{"compound": "substitutional P on an Mo site at the coincidence interface between tetragonal MoSi2(110) and Ru(0001)", "system": "Γ = 1/1.24 atoms/nm², 7:19 interface supercell, twisted by 4.2°, Ru lattice strained 1.6% and 1.3%", "method": "r2SCAN", "remark": "not checked against measurements; an idealized interface, with no sites tried inside the Ru; the conductor would break within itself first", "ΔE_seg^FS from substitutional bulk MoSi2 sites, solute on the Ru fracture surface (negative = bound) [eV]": -6.65}